{"formula": "B1 Fe2 Mn1", "sg": "I-4", "xc": "r2SCAN", "DOS within ~0.4 eV of EF [states/eV per atom]": 0.638, "spin polarisation near the Fermi level [%]": -17.73, "maximum spin magnetic moment on a single atom [μB]": 2.712}
{"formula": "Co4 Cu9 Ru1", "sg": "P-6m2", "case": "Au atom occupying a Cu lattice site (Au(Cu)) (site 3 of 5), Au doping level: 3.7%", "xc": "PBEsol", "DOS within ~0.4 eV of EF [states/eV per atom]": 0.859, "spin polarisation near the Fermi level [%]": -45.65, "net magnetic moment of the simulation cell (spin only) [μB]": 18.57, "maximum spin magnetic moment on a single atom [μB]": 1.625}
{"formula": "Ag1 Au2 Sn1", "sg": "P4/mmm", "case": "Cd atom occupying an Ag lattice site (Cd(Ag)), 1 out of 8", "xc": "AM05", "DOS within ~0.4 eV of EF [states/eV per atom]": 0.298}
{"formula": "Se3 Ta1 Te1 W1", "sg": "Imm2", "case": "neutral vacancy on the Se sublattice (V(Se)) (site 2 of 3), 24-atom supercell", "xc": "r²SCAN+rVV10", "DOS within ~0.4 eV of EF [states/eV per atom]": 0.425}
{"formula": "NiAs-type PtSn", "sg": "P63/mmc", "case": "W substituting for Pt, 1 in 16", "xc": "vdW-DF2", "DOS within ~0.4 eV of EF [states/eV per atom]": 0.426}
{"formula": "Mg3RhPd2Ga3", "sg": "P-62m", "case": "Ca substituting for Mg, 1 in 9", "xc": "TM", "DOS within ~0.4 eV of EF [states/eV per atom]": 0.366}
{"formula": "C1 Hf3 N3 Zr3", "sg": "Cm", "xc": "PBEsol", "DOS within ~0.4 eV of EF [states/eV per atom]": 0.535}
{"formula": "IrAu2Zn5", "sg": "C2/m", "xc": "r²SCAN+rVV10", "DOS within ~0.4 eV of EF [states/eV per atom]": 0.267}
{"formula": "Al1 Ru6 Zr5", "sg": "Immm", "xc": "rev-vdW-DF2", "DOS within ~0.4 eV of EF [states/eV per atom]": 0.303}
{"formula": "Co8 Ni1", "sg": "I4/mmm", "xc": "WC", "DOS within ~0.4 eV of EF [states/eV per atom]": 1.160, "spin polarisation near the Fermi level [%]": -66.51, "maximum spin magnetic moment on a single atom [μB]": 1.712}
{"formula": "beta-Hg", "xc": "vdW-DF2", "remark": "doubtful", "DOS within ~0.4 eV of EF [states/eV per atom]": 0.188}
{"formula": "rock-salt ZrN", "sg": "Fm-3m", "case": "Pt substituting for Zr, 1 in 27", "xc": "v2-sregTM", "DOS within ~0.4 eV of EF [states/eV per atom]": 0.293}
{"formula": "Hf1 Ni2 Si2", "sg": "I4/mmm", "case": "Ge atom occupying a Ni lattice site (Ge(Ni)), 1 out of 10", "xc": "BLYP", "DOS within ~0.4 eV of EF [states/eV per atom]": 0.405}
{"formula": "Cs3OsO4", "sg": "I4/mmm", "xc": "r2SCAN", "remark": "doubtful: the cell's symmetry or starting geometry may have kept it from a lower structure", "DOS within ~0.4 eV of EF [states/eV per atom]": 0.352}
{"formula": "B1 Fe1 Ni1", "sg": "Ima2", "xc": "optB86b-vdW", "DOS within ~0.4 eV of EF [states/eV per atom]": 0.831, "spin polarisation near the Fermi level [%]": -39.01, "maximum spin magnetic moment on a single atom [μB]": 1.814}
{"formula": "Au3 Pt1", "sg": "Pmm2", "case": "Ni atom occupying an Au lattice site (Ni(Au)) (site 1 of 3), 1 out of 24", "xc": "AM05", "DOS within ~0.4 eV of EF [states/eV per atom]": 0.576}